{"compound": "tetragonal ordered RuGe0.2Si0.8", "space_group": "#123", "method": "vdW-DF-cx", "density of states N(E) averaged over approximately E_F ± 0.2 eV [states/eV per atom]": 0.105}
{"compound": "tetragonal Pt8Co", "space_group": "#139", "method": "GGA-PBEsol", "remark": "doubtful: two programs disagree under PBEsol", "density of states N(E) averaged over approximately E_F ± 0.2 eV [states/eV per atom]": 1.370}
{"compound": "hexagonal AgPdCa2P2", "space_group": "#187", "method": "HSEsol+SOC", "density of states N(E) averaged over approximately E_F ± 0.2 eV [states/eV per atom]": 0.160}
{"compound": "tetragonal GaAu2MgCa", "space_group": "#119", "method": "GGA-PBEsol", "density of states N(E) averaged over approximately E_F ± 0.2 eV [states/eV per atom]": 0.473, "G_VRH [GPa]": 12.41, "VRH-averaged elastic modulus E [GPa]": 35.20, "C11 [GPa]": 70.99, "C12 [GPa]": 68.15, "C13 [GPa]": 67.41}